Computed values

We ran r2SCAN ΔSCF on r2SCAN+rVV10 geometries on a surface Ru atom (bonded to 9 Ru, and to Ru of the adsorbate; level with the adsorbate-free surface's top heavy atom; one of 3 alike) beside the adsorbed product of the step Ru(EtCp)2 → Ru(EtCp)* + EtCp* on adsorbate-free Ru(0001) (coverage 0.99 per nm²) (remark: its lab check passed, but had no case like this; the product may have lower forms) and found that its binding energy of the Ru 3d5/2 photoemission line (zero at the Fermi level, calibrated using one measured line) is 279.82 eV, its Ru 3d5/2 binding energy shift relative to the substrate peak is -0.17 eV, its initial-state part of BE(Ru 3d5/2) − BE(substrate Ru 3d5/2) is -0.12 eV and its final-state (screening) contribution to the Ru 3d5/2 binding energy shift from the substrate line is -0.05 eV.